crystal	symmetry	case	functional	mean distance to the nearest neighbour [Å]	distance between the film's outermost nuclei [Å]	shortest distance between two atoms [Å]
ordered Cd0.4Zn0.6S0.6Se0.4	R3m	(11-20)-oriented surface, thickness t = 5.9 Å	LDA	2.319	4.690	2.217